Simulation summary

r2SCAN predicts that CuS2 (copper disulphide) (Pbcn) has a ΔEf of -0.09 eV per atom. LDA predicts that Pt2SbTe3 (P-3m1) has a ΔEf of -0.40 eV per atom.